First-principles data

At the HSEsol level, BiIn (P4/nmm) (strained +0.75% in shear between [100] and [001]) shows a lowest optical phonon at the zone centre (negative if imaginary) of 42.76 cm⁻¹.
According to DFT (PBEsol), Cd3Zn3S2Se4 (P3m1) (+1.6% uniaxial strain along [1-100], other dimensions held) has a lowest optical phonon at the zone centre (negative if imaginary) of 25.03 cm⁻¹.